Q: What does r2SCAN+rVV10 on rev-vdW-DF2 geometries give for an ordered monolayer of the amine C8H19N (R-NH2 → RNH2*, R = octyl) on bare Al(111) (4.15 molecules per nm², 2 per cell) (remark: not checked against measurements)?
A: The bare-substrate work function is 4.15 eV.

Task: estimate the BEEF-vdW on rev-vdW-DF2 geometries result for an ordered monolayer of the thiol C4H10S (R-SH → RS* + ½ H2, R = butyl) on pristine (110) facet of Cu (5.58 molecules per nm², 1 per cell) (remark: not checked against measurements).
Answer: bare-substrate work function 4.65 eV